DFT results

splitting of surface-bound HI into hydrogen and iodine adatoms on the (111) face of iridium already carrying 2.9 PF$_3$ per square nanometer, periodic surface cell of 1.03 square nanometres by harmonic transition-state theory on r2SCAN+rVV10//rev-vdW-DF2 (remark: the same calculation in rev-vdW-DF2 missed its lab check on clean surfaces' barriers; the saddle is mainly another motion than the bond's breaking) → log10(k$_f$/s⁻¹) at 200 °C 11.9, log10(k$_f$/s⁻¹) at 300 °C 12.0, log10(k$_f$/s⁻¹) at 400 °C 12.1, log10 of the reverse rate coefficient in s⁻¹ per surface site at 300 °C, for unit coverages of the reacting species -3.5